With r2SCAN+rVV10 with HSE06 band edges, we obtain for a Te antisite on the Cd site in monoclinic cadmium zinc telluride (CdZnTe2) (space group No. 8) (on the 2a site, fractional coordinates 0, 0, 0) (remark: further charges may be stable) a zero phonon line (hole capture at charge -2) of 1.22 eV, a relaxation energy (hole capture at charge -2) of 0.28 eV, a mean phonon energy (hole capture at charge -2) of 12 meV, a classical barrier to nonradiative capture (hole capture at charge -2) of 0.80 eV, an emission peak if radiative (hole capture at charge -2) of 0.94 eV and an emission width at 300 K (hole capture at charge -2) of 0.28 eV.
Calculations on a substitutional Zr impurity at the La site in rhombohedral LaAlO3 (space group No. 167) with HSE06 yield a zero phonon line (hole capture at charge 0) of 4.52 eV, a relaxation energy (hole capture at charge 0) of 1.25 eV, a mean phonon energy (hole capture at charge 0) of 57 meV, a lower bound on the Huang Rhys factor (hole capture at charge 0) of 21.9, a classical barrier to nonradiative capture (hole capture at charge 0) of 2.14 eV and an emission peak if radiative (hole capture at charge 0) of 3.27 eV.
Calculations on Rh on In's site in ZnInGaO4 (space group R3m) with r2SCAN with HSE06 band edges yield a zero phonon line (electron capture at charge +1) of 1.64 eV, a relaxation energy (electron capture at charge +1) of 0.63 eV, a mean phonon energy (electron capture at charge +1) of 62 meV, a lower bound on the Huang Rhys factor (electron capture at charge +1) of 10.1, a classical barrier to nonradiative capture (electron capture at charge +1) of 0.41 eV and an emission peak if radiative (electron capture at charge +1) of 1.01 eV.
Calculations on a substitutional Cr impurity at the Sc site in ScAlO3 perovskite (space group No. 62) with r2SCAN with HSE06 band edges yield a zero phonon line (hole capture at charge -1) of 4.30 eV, a relaxation energy (hole capture at charge -1) of 1.28 eV, a mean phonon energy (hole capture at charge -1) of 61 meV, a lower bound on the Huang Rhys factor (hole capture at charge -1) of 21.1, a classical barrier to nonradiative capture (hole capture at charge -1) of 1.77 eV and an emission peak if radiative (hole capture at charge -1) of 3.02 eV.
Calculations on a substitutional Zr impurity at the Lu site in fergusonite LuTaO4 (space group No. 15) with r2SCAN with HSE06 band edges yield a zero phonon line (hole capture at charge 0) of 4.72 eV, a relaxation energy (hole capture at charge 0) of 0.90 eV, a mean phonon energy (hole capture at charge 0) of 77 meV, a lower bound on the Huang Rhys factor (hole capture at charge 0) of 11.6, a classical barrier to nonradiative capture (hole capture at charge 0) of 4.06 eV and an emission peak if radiative (hole capture at charge 0) of 3.82 eV.
Calculations on Al on Ti's site in TiO2-II (space group Pbcn) with r2SCAN with HSE06 band edges yield a zero phonon line (electron capture at charge 0) of 3.50 eV, a relaxation energy (electron capture at charge 0) of 1.06 eV, a mean phonon energy (electron capture at charge 0) of 61 meV, a lower bound on the Huang Rhys factor (electron capture at charge 0) of 17.3, a classical barrier to nonradiative capture (electron capture at charge 0) of 1.41 eV and an emission peak if radiative (electron capture at charge 0) of 2.44 eV.
Calculations on a Se vacancy defect in triclinic DyPSe3S (space group No. 2) (Wyckoff site 2i, x = 0.07, y = 0.04, z = 0.73) with r2SCAN+rVV10 with HSE06 band edges (remark: further charges may be stable) yield a zero phonon line (electron capture at charge +1) of 1.65 eV, a relaxation energy (electron capture at charge +1) of 0.53 eV, a mean phonon energy (electron capture at charge +1) of 27 meV, a lower bound on the Huang Rhys factor (electron capture at charge +1) of 19.5, a classical barrier to nonradiative capture (electron capture at charge +1) of 0.58 eV and an emission peak if radiative (electron capture at charge +1) of 1.11 eV.
With r2SCAN with HSE06 band edges, we obtain for Ba vacancy in Ba3Zr2O7 (space group I4/mmm) (site 4e at 0 0 0.19) a zero phonon line (electron capture at charge -1) of 3.65 eV, a relaxation energy (electron capture at charge -1) of 1.31 eV, a mean phonon energy (electron capture at charge -1) of 46 meV, a lower bound on the Huang Rhys factor (electron capture at charge -1) of 28.2, a classical barrier to nonradiative capture (electron capture at charge -1) of 1.04 eV and an emission peak if radiative (electron capture at charge -1) of 2.34 eV.